When Cu2MgSe2 in P21 is calculated with r2SCAN meta-GGA, the mean electron effective mass is 0.21 electron masses.
When C30H30Er2N2O16 in P-1 is calculated with r2SCAN+rVV10, the mean electron effective mass is 46.00 electron masses.